PET-OMAD-S (machine-learned potential) gives Sn4Ge3PbSi2 (R3m) an elastic Debye temperature of 217.9 K.

PET-MAD-S 1.6 (machine-learned potential) gives PtS (P42/m) (-3% uniaxial strain along [110]) a lowest optical phonon at the zone centre (negative if imaginary) of 84.69 cm⁻¹.

r2SCAN predicts that CaCu2Se2 (P-3m1) (remark: without LO-TO splitting) has a highest zone-center phonon of 217 cm⁻¹.

TPSSh predicts that TiAuIn (F-43m) (on the lattice of HfAuIn) has a calculated band gap of 0.70 eV.